Calculated properties

We ran GLLB-SC on TiO₂ [P4₂/nmc, no. 137] and found that its electron effective mass is 1.05 electron masses. Experiment gives TiO2 (anatase, I41/amd) an electron mass of 1 m_e (smallest effective mass, slightly oxygen-deficient).
We ran DFT-LDA on BaSrTi₂O₆ [Amm2, no. 38] (+1.5% uniaxial strain along [001]) and found that its electron effective mass is 0.62 electron masses.
We ran optB88-vdW on NaLiAl₂O₄ [C222₁, no. 20] and found that its electron effective mass is 0.45 electron masses.
When InGaSSe [P3m1, no. 156] (-3% biaxial strain in the (0001) plane) is calculated with DFT-LDA, the electron effective mass is 0.12 electron masses.